DFT results

formula & space group & system & method & remark & result \\
\hline
β-Mn$_{3}$Al$_{9}$Si & - & point defect Cr$_{Mn}$, sublattice concentration 1/6 & PBEsol+DMFT & - & max. long-lived d moment (PM state) 0.966 μ_B; largest equal-time local magnetic moment of any d shell 2.097 μ_B \\
B2Mn2Y & I4/mmm & neutral Y-on-Mn antisite defect, 25-atom supercell, referenced to the pure elements & HSE06 & doubtful: it includes the strain energy of another functional's geometry & formation energy E$_{f}$ 2.97 eV \\
rhombohedral CuIn$_{4}$MnSe$_{8}$ & R3m & point defect In$_{i}^{×}$, 28-atom simulation cell & PBEsol & - & D(E) averaged from about 0.4 eV below to about 0.4 eV above E$_{F}$ 0.219 states/eV per atom; electron spin polarization in an energy window around E$_{F}$ 17.32 %; total magnetization of the cell 8.891 μ_B; maximum local spin moment 4.025 μ_B \\
(101) scheelite-type CaMoO$_{4}$ surface & I4$_{1}$/a & 14.2 Å thick layer & HISS & - & VBM depth below vacuum 7.95 eV \\
rhombohedral YZnPS & R$\bar{3}$m & 2D form, 1 ML & rVV10 & - & cleavage energy E$_{cl}$ 0.34 J m⁻² \\
(001) orthorhombic Ti$_{5}$VIr$_{6}$ surface & Immm & 12.1 Å thick layer & r²SCAN & - & net magnetization 0.19 μ_B/atom \\
ScAlInGaO6 & R3 & - & PBEsol & - & bulk elastic modulus 199 GPa \\
MnCo3Pt7Ni5 & Imm2 & - & MACE-MPA-0 (machine-learned potential) & - & bulk elastic modulus 215 GPa \\